Computed values

We ran HSE06 on Sc₂C₃N₆ (space group R32) and found that its elastic constant C44 is 32.35 GPa, its Poisson's ratio (Hill average) is 0.338, its longitudinal speed of sound in a polycrystal is 7.905 km/s, its transverse speed of sound in a polycrystal is 3.907 km/s and its elastic Debye temperature is 546.1 K. We ran HSE12s on the (100) Cs₂OsCl₅Br surface (space group I4mm) (3.6 Å film) and found that its electron affinity is 4.36 eV. When Ra2LuSbO6 (space group Fm-3m) is calculated with PBEsol, the shear modulus (Hill average) is 89.02 GPa, the Young's modulus (Hill average) is 221.1 GPa, the elastic constant C11 is 269.8 GPa and the elastic constant C12 is 79.06 GPa. We ran HSE06 on a neutral H self-interstitial (Hᵢ) in Engel's salt (KMgH₉C₂O₁₀) (46-atom cell) and found that its calculated widest gap near the Fermi level is 5.000 eV, its calculated gap between filled and empty levels is 5.000 eV, its net spin moment of the cell is 1 μB and its largest spin moment on one atom is 0.696 μB. We ran LDA on a neutral vacant Te site (Va_Te) in Hf₃S₂SeTe₃ (space group P31m) (27-atom cell, from the pure elements) (remark: doubtful: it includes the strain energy of another functional's geometry) and found that its formation energy is 2.56 eV. We ran HSE03 on ordered HgS₀.₅Te₀.₅ (space group I4̄2d) and found that its calculated gap between filled and empty levels is 0.017 eV. When the (001) Y₄ScAs₅ surface (space group I4/m) (8.5 Å film) is calculated with LDA (remark: doubtful), the work function is 4.12 eV. When the (101) Hf₄FePt surface (space group P4/mcc) (4.2 Å film) is calculated with vdW-DF3-opt2 (remark: doubtful: it includes the strain energy of another functional's geometry), the surface energy is 2.03 J/m².